Task: estimate the r2SCAN on HSE06 geometries result for the Ba_Hf-Cu_i complex in monoclinic hafnium oxide (charge +1, spin 1, about C1 symmetry, nucleus: O with 1 O at 2.04 Å and 4 Hf at 2.14 to 2.75 Å, 4.88 Å from the atom with the most spin).
Answer: electric quadrupole interaction constant eQV_zz/h of O-17 -6.68 MHz and N↑ − N↓ in the atom's Voronoi cell 0.493 electrons

Task: estimate the DD-PBE0 on HSE06 geometries result for the N_O-Na_Mg complex in magnesium oxide (space group #225) (charge +1, spin 1/2, about Cs symmetry, nucleus: O with 6 Mg at 2.09 to 2.15 Å, 2.71 Å from the atom with the most spin, mean of 2 alike) (remark: this charge is never the stable one; the sign means little, as η is near 1).
Answer: electric quadrupole interaction constant eQV_zz/h of O-17 -0.81 MHz

Q: What does HSE give for Sb_Hf in hafnon (hafnium silicate) (charge 0, spin 1/2, about D2d symmetry, nucleus: O with 1 Si at 1.62 Å and 2 Hf at 2.11 to 2.27 Å, 4.54 Å from the atom with the most spin, mean of 4 alike) (remark: this charge is never the stable one; the sign means little, as η is near 1)?
A: The electric quadrupole interaction constant eQV_zz/h of O-17 is -2.89 MHz and the quadrupole asymmetry parameter is 0.93.

Task: estimate the r2SCAN on HSE06 geometries result for the N_O-Na_Zn complex in wurtzite zinc oxide (space group #186) (charge +2, spin 1, about C1 symmetry, nucleus: O with 4 Zn at 1.93 to 1.98 Å, 2.99 Å from the atom with the most spin).
Answer: electric quadrupole interaction constant eQV_zz/h of O-17 -0.60 MHz and N↑ − N↓ in the atom's Voronoi cell 0.017 electrons

Q: What does r2SCAN on HSE06 geometries give for the La_Al-O_i complex in sapphire (alumina) (charge -1, spin 1/2, about C1 symmetry, nucleus: O with 3 Al at 1.80 to 1.99 Å and 1 O at 1.87 Å, part of the defect, 1.87 Å from the atom with the most spin) (remark: this charge is never the stable one)?
A: The electric quadrupole interaction constant eQV_zz/h of O-17 is -4.56 MHz and the N↑ − N↓ in the atom's Voronoi cell is 0.433 electrons.

Task: estimate the r2SCAN on HSE06 geometries result for the C_O-La_Zr complex in baddeleyite (zirconia) (charge 0, spin 1/2, on the O site with 4 Zr at a mean 2.21 Å, about C1 symmetry, nucleus: O with 4 Zr at 2.13 to 2.39 Å, 2.63 Å from the atom with the most spin).
Answer: electric quadrupole interaction constant eQV_zz/h of O-17 -1.31 MHz and N↑ − N↓ in the atom's Voronoi cell 0.025 electrons

Task: estimate the r2SCAN on HSE06 geometries result for the F_O-La_Zr complex in ordered Hf0.5Zr0.5O2 (space group #7) (polar orthorhombic phase, Hf and Zr in alternate (001) planes, charge +1, spin 1/2, on the O site with 2 Hf and 1 Zr at a mean 2.11 Å, about C1 symmetry, nucleus: O with 1 O at 2.07 Å, 2 Hf at 2.20 to 2.33 Å and 2 Zr at 2.21 to 2.26 Å, 2.07 Å from the atom with the most spin) (remark: a lower, rearranged state exists).
Answer: electric quadrupole interaction constant eQV_zz/h of O-17 -5.95 MHz and N↑ − N↓ in the atom's Voronoi cell 0.383 electrons

Q: What does HSE give for Cr_Ti in tetragonal strontium titanate (space group #140) (charge 0, spin 1, about C1 symmetry, nucleus: O with 1 Cr at 1.81 Å, 1 Ti at 2.12 Å and 2 Sr at 2.63 to 2.67 Å, 1.81 Å from the atom with the most spin) (remark: some of the distortion may be the host's own; the sign means little, as η is near 1)?
A: The electric quadrupole interaction constant eQV_zz/h of O-17 is 3.30 MHz and the quadrupole asymmetry parameter is 0.93.

Task: estimate the r2SCAN on HSE06 geometries result for Hg_Ge in rutile germanium dioxide (charge 0, spin 1, about D2h symmetry, nucleus: O with 3 Ge at 1.87 to 1.91 Å, 4.45 Å from the atom with the most spin, mean of 8 alike).
Answer: electric quadrupole interaction constant eQV_zz/h of O-17 7.77 MHz and N↑ − N↓ in the atom's Voronoi cell 0.015 electrons

Q: What does r2SCAN on HSE06 geometries give for the Ca_Y-F_O complex in cubic yttrium oxide (charge +1, spin 1/2, on the Y site with 6 O at a mean 2.28 Å, about C1 symmetry, nucleus: O with 4 Y at 2.24 to 2.34 Å, 2.84 Å from the atom with the most spin) (remark: the sign means little, as η is near 1)?
A: The electric quadrupole interaction constant eQV_zz/h of O-17 is -1.39 MHz.

Q: What does r2SCAN on HSE06 geometries give for Ti on Ga's site in beta-Ga2O3 (space group C2/m) (charge 0, spin 1/2, on the Ga site with 6 O at a mean 2.00 Å, about Cs symmetry, nucleus: O with 2 Ga at 1.84 Å and 1 Ti at 1.96 Å, 1.96 Å from the atom with the most spin)?
A: The electric quadrupole interaction constant eQV_zz/h of O-17 is 4.93 MHz and the N↑ − N↓ in the atom's Voronoi cell is -0.007 electrons.

Q: What does r2SCAN on HSE06 geometries give for the Zn_Sn-H_i complex in rutile tin dioxide (charge 0, spin 1/2, about C1 symmetry, nucleus: O with 2 Sn at 2.15 to 2.16 Å and 1 Zn at 2.35 Å, with the most spin)?
A: The electric quadrupole interaction constant eQV_zz/h of O-17 is -11.9 MHz and the N↑ − N↓ in the atom's Voronoi cell is 0.818 electrons.